With r2SCAN+U+rVV10, we obtain for Co3F8Tl2 [C2/m] a magnetization of 0.50 T.
With DFT (r2SCAN), we obtain for MgNi2Zn [Fm-3m] a magnetization of 0.087 T and a degree of spin polarisation at the Fermi energy of 36 %.
With r2SCAN+rVV10, we obtain for Sr6As3F [Cmc21] a magnetization of 0.063 T and a degree of spin polarisation at the Fermi energy of 73 %.
With DFT (r2SCAN), we obtain for Ga3GeLa4 [Pmm2] a magnetization of 0.074 T and a degree of spin polarisation at the Fermi energy of 43 %.
With r2SCAN+rVV10, we obtain for K2MnS6U2 [C2/m] a magnetization of 0.35 T and a degree of spin polarisation at the Fermi energy of 100 %.
With DFT (r2SCAN), we obtain for RuSrY3 [P63/mmc] a magnetization of 0.063 T and a degree of spin polarisation at the Fermi energy of 12 %.
With r2SCAN+U, we obtain for Br6Co7O12Te4 [C2/c] a magnetization of 0.064 T.
Calculations on Na4NiO6Po [P-1] with r2SCAN+U yield a magnetization of 0.16 T.